r2SCAN predicts that Zr at the fcc Cu Σ17(410)[001] symmetric tilt grain boundary (substitutional at a Cu site 2.7 Å from the GB plane, one solute per 0.79 nm²) (remark: this method missed its lab check) has a segregation energy from a substitutional site in bulk Cu (negative if bound) of -0.40 eV.